Computed values

The (22-1) surface of Hf4ZrC4 in P-1 was studied in r²SCAN, where its surface energy σ equals 1.98 J/m^2.
Within r²SCAN, orthorhombic Ba₂InTe₅Y in Cmc2₁ is found to have a r2SCAN electronic dielectric constant of 7.56.
trigonal Fe₂Ga₃ in P3̄m1 was studied in GGA-PBEsol, where its bulk modulus equals 123 GPa.
Within GW (G0W0 from r²SCAN), Ca3TeO6 in P21/c (start: r²SCAN) is found to have a theoretical bandgap energy of 6.34 eV.
Within HSE06+D3, orthorhombic F₃MoO in Imm2 is found to have a theoretical direct band gap of 2.89 eV, a theoretical energy gap including spin-orbit interaction of 2.79 eV, a ρ of 4.20 g/cm³ and an E_compound − E_competing phases of 16 meV per atom.
orthorhombic InLa₂Ni₂ in Pbam was studied in r²SCAN+rVV10, where its γ (most stable face and termination) equals 0.81 J/m^2 and its work function Φ for the most stable facet and termination equals 2.77 eV.
Within r²SCAN+rVV10, orthorhombic BiSc₂Te in Pbcm is found to have a shear modulus G of 40 GPa and a modulus of elasticity in tension of 101 GPa.
tetragonal Br₆Cs₃Cu₂ in I4/mmm was studied in r²SCAN, where its shear modulus G equals 8 GPa and its modulus of elasticity in tension equals 22 GPa.
tetragonal AgAs₂Pr in P4/nmm was studied in r²SCAN+rVV10, where its formation energy from the elements equals -0.90 eV atom⁻¹.
Within r²SCAN+rVV10, hexagonal Cu₅Si in P6̄2m is found to have a ρ of 8.40 g/cm³, an E_compound − E_competing phases of 13 meV per atom, a cohesive energy per atom of 4.31 eV atom⁻¹ and a DOS at E_F of 0.31 per eV per atom. When Cu5Si (γ, β-Mn type, P4132) is measured, the density is 7.94 g/cm³.
Within r²SCAN+rVV10, a (010)-oriented orthorhombic AsGaSc₂ surface in Cmcm is found to have a surface energy σ of 0.98 J/m^2.
NiAs-type BiRh was studied in r²SCAN, where its ρ equals 12.30 g/cm³, its E_compound − E_competing phases equals -23 meV per atom, its cohesive energy per atom equals 4.03 eV atom⁻¹ and its DOS at E_F equals 0.60 per eV per atom. In the lab, BiRh (P63/mmc) shows a density of 12.65 g/cm³ (pycnometric).
Within r²SCAN, rhombohedral CoO₅₆Si₇V₁₆ in R3̄ is found to have a formation energy from the elements of -2.50 eV atom⁻¹.
Hg2CdZnS4 in I-42m was studied in r²SCAN with spin-orbit coupling, where its Rashba contribution to the spin texture at the conduction band edge (r2SCAN) equals 0.00 %, its uniaxial spin fraction at the CB edge (r2SCAN) equals 50 %, its overall proportion of CBM spin polarization along one axis from r2SCAN equals 50 % and its valence-band-edge valley splitting calculated with r²SCAN equals 0.000 meV.
Within r²SCAN, trigonal CZr₄₈ in P3̄1m (without spin polarization) is found to have a ρ of 6.42 g/cm³, a cohesive energy per atom of 5.76 eV atom⁻¹ and a DOS at E_F of 0.706 per eV per atom.
Within r²SCAN, tetragonal Fe₂NdSi₂ in I4/mmm (remark: 4f moments left out) is found to have a net magnetization of 1.02 μB/atom.